DFT results

ZB gallium(III) arsenide, platinum atom occupying a gallium lattice site (PtGa), charge 0, spin 3/2, about Td symmetry, nucleus: As with 1 Pt at 2.44 Å and 3 Ga at 2.45 to 2.46 Å, 2.44 Å from the atom with the most spin, mean of 4 alike; HSE06 (remark: the ground state is unsure; the isotropic part lacks core polarization; in a test radical the isotropic part was over 25% off the all-electron value); ⁷⁵As A-tensor principal value closest to zero 42.1 MHz; arsenic-75 hyperfine tensor eigenvalue with the middle absolute value 42.1 MHz; ⁷⁵As principal hyperfine coupling constant of largest magnitude 109 MHz